Compound, Space group, Functional, Remark, Formation energy [eV/atom]
Zr2Ge, "I4/mcm, tetragonal", BLYP, doubtful: it includes the strain energy of another functional's geometry, -0.59